Simulation summary

Task: estimate the HSE06 result for CSSc2 [R-3m, no. 166].
Answer: theoretical band gap 0.2 eV

Q: What does r²SCAN give for a full-Heusler Ga2IrLi(110) slab?
A: The adsorption energy of whole H2 in r2SCAN is -0.06 eV.

Q: What does HSE06 give for CuO8P3 [P-1, no. 2]?
A: The theoretical least direct gap is 3.37 eV.

Q: What does r²SCAN give for CHf3O [R3m, no. 160]?
A: The bulk modulus is 194 GPa.

Q: What does HSE06 give for BaBiI3Sr2 [P3_121, no. 152]?
A: The net moment is 0.0 μB/atom.

Q: What does r²SCAN give for the (210) surface of Mg3Co2 [P4132]?
A: The work function is 3.4 eV.

Task: estimate the r2SCAN+rVV10 result for the (001) surface of Ba4Sr2C9 [C2/m].
Answer: surface energy 0.7 J/m2

Q: What does a learned potential, on a structure that it relaxed and DFT didn't give for Hf6Ta3Sn4C6 [P-3m1] (partner: Ru(0001), face: (0 0 1))?
A: The work of adhesion to Ru(0001) by a learned potential, on a structure that it relaxed and DFT didn't is 3.64 J/m².

Q: What does r²SCAN give for Au2Cu2O3 [I4_1/amd, no. 141]?
A: The volume is 13 Å³/atom.

Q: What does r2SCAN+rVV10 give for MnRbTe3Y [Cmcm, no. 63]?
A: The shear modulus is 13 GPa and the Young's modulus is 34 GPa.

Q: What does r²SCAN give for a pyrochlore Ce2La2O7(110) slab?
A: The ionization energy is 5.1 eV.

Task: estimate the r²SCAN result for AlCaGd2NaO8Ti [P-42_1m, no. 113].
Answer: energy of formation -3.3 eV/atom

Q: What does r2SCAN+rVV10 give for Bi3La5 [P6_3/mcm, no. 193]?
A: The bulk modulus is 54 GPa.

Q: What does r²SCAN give for AgIn2TiZr4 [I4/mcm, no. 140]?
A: The shear modulus is 46 GPa and the Young's modulus is 121 GPa.

Task: estimate the RPBE result for N3Sc2Ti [C2/m, no. 12].
Answer: adsorption energy of O by RPBE 0.03 eV

Q: What does r2SCAN+rVV10 give for a CaGaSe4Y(100) slab [Pnma, no. 62]?
A: The ionization energy is 6.0 eV.

Task: estimate the HSE06 result for NaBeAlTe3 [C2/c].
Answer: theoretical least direct gap 2.52 eV and theoretical band gap with spin-orbit coupling 2.29 eV

Task: estimate the PBEsol result for AgBiCuY5 [Fmmm, no. 69].
Answer: bulk modulus 61 GPa

Task: estimate the r²SCAN result for a GaIrTb(210) slab [Pnma, no. 62].
Answer: adsorption energy of whole CH4 in r2SCAN -0.26 eV

Q: What does r²SCAN give for AuK3O2 [Ibam, no. 72]?
A: The energy of formation is -1.1 eV/atom.

Task: estimate the r²SCAN result for an Ag3LiO12Ta4(02-21) slab [R3c, no. 161] (remark: may be polar).
Answer: surface energy 1.2 J/m2

Task: estimate the r²SCAN result for CuLa4Sb4 [P-43m, no. 215] (elements: metals) (remark: another defect is cheaper).
Answer: energy of the cheapest swap of two unlike atoms 5.53 eV

Task: estimate the r2SCAN+rVV10 result for KSc2AsS2 [P63/mmc].
Answer: energy of formation -1.9 eV/atom

Q: What does r2SCAN+rVV10 give for Cs3Mg3CH3Br8 [Ama2, no. 40]?
A: The hole self-trapping energy is 1.26 eV and the depth of the self-trapped hole's level is 2.82 eV.

Task: estimate the HSE06 result for CuNb7O21ScTc [P1, no. 1].
Answer: theoretical least direct gap 2.15 eV

Q: What does r2SCAN+rVV10 give for a Ba5Bi2S2(001) slab [Cmc2_1, no. 36] (remark: may be polar)?
A: The surface energy is 0.5 J/m2.

Q: What does r²SCAN give for a neutral Zr vacancy in Ba2ZrNbO6 [P-3]?
A: The change of the net moment by a vacancy is 0.00 μB.

Q: What does r²SCAN give for InPbPt [F-43m, no. 216]?
A: The volume is 24 Å³/atom.

Task: estimate the r²SCAN result for a neutral Mg monovacancy (V_Mg) in Be2Ir2Mg [P4/mbm, no. 127] (Mg-rich).
Answer: defect formation energy 2.5 eV

Q: What does r²SCAN give for the (113) surface of Pd5Cu2Ga [P4/mmm]?
A: The surface energy is 1.6 J/m2.

Q: What does r²SCAN give for MgB2C [Cmcm]?
A: The net moment is 0.0 μB/atom.

Q: What does r²SCAN give for Co2MnRh6 [P-31m, no. 162]?
A: The shear modulus is 122 GPa and the Young's modulus is 312 GPa.